At the LDA level, a free-standing 2D crystal of NbW$_{3}$S$_{4}$Se$_{4}$ in Cm, monoclinic (1 layer) shows an electron work function of 5.75 eV. According to GGA-PBEsol, a rock-salt niobium carbide(110) slab (11.0 Å film) has an electron work function of 3.95 eV. Experiment gives NbC (Fm-3m) a work function of 4.02 eV (298 K).